trigonal OsCa2O6 [P-3], on the lattice of Sr2OsO6 by r²SCAN (remark: without LO-TO splitting) -> top optical phonon 798 cm⁻¹
rhombohedral Cu4BaAs2 [R-3m] by GGA-PBEsol (remark: without LO-TO splitting) -> top optical phonon 206 cm⁻¹